Simulation summary

Formula  System  Method  Remark  Result
oxidative attack of H₂O₂ together with HCl on the Si–Si bond of the silicon model cluster Si(SiH₃)F₂-SiH₃ in water  nonconcerted oxidation, 3 additional explicit H₂O, 1 M preformed etchant complex  r²SCAN-D4/SMD//B3LYP-D4  this method missed its lab check; in ωB97M-V/SMD it lies below a neighboring minimum, so is no barrier from that side  Gibbs energy of the first transition state relative to the separated reactants (Si-O forms and H transfer, 25 °C) 38.8 kJ/mol
the aqueous cleavage of the Si-H bond of Si(OSiH3)(SiH3)2-H (a cluster model of silicon's native oxide) by water  3 further explicit waters, in pure water, associative path  ωB97M-V/C-PCM//B3LYP-D4  this method missed its lab check; in ωB97M-V/SMD it lies below a neighboring minimum, so is no barrier from that side  Gibbs energy of the first transition state relative to the separated reactants (Si-O forms and 2 H transfers, 25 °C) 100.5 kJ/mol